Formula; Space group; System; Functional; Remark; ²⁷Al isotropic hyperfine coupling constant [MHz]; b(²⁷Al) = (A∥ − A_iso)/2 [MHz]
α-Al2O3; R-3c; Zn on Al's site next to Zn on Al's site, charge +1, spin 3/2, about C1 symmetry, nucleus: Al with 6 O at 1.83 to 1.98 Å, 1.95 Å from the atom with the most spin; HSE06; "the ground state is unsure; the isotropic part lacks core polarization"; -8.69; -0.16
wurtzite AlN; P63mc; Sc–S complex (ScAl–SN), charge 0, spin 1/2, about Cs symmetry, nucleus: Al with 4 N at 1.84 to 1.91 Å, 3.1 Å from the atom with the most spin, mean of 2 alike; HSE06; the isotropic part lacks core polarization; -0.16; 2.09